Simulation summary

compound, symmetry, case, theory, result
TiGe2O6, P-31m, no spin, r²SCAN+rVV10, D_calc 5.61 g/cm^3; energy of cohesion 5.68 eV per atom
KRa3F6, R-3m, -, r²SCAN, lowest principal plasma energy 0.02 eV; solar absorptance of a flat surface 74 %
NbMoS3, P21/m, -, r²SCAN, V/N 17.4 Å³ per atom
KZnVO4, I-4, -, HSE06, calculated direct gap Eg^dir 5.33 eV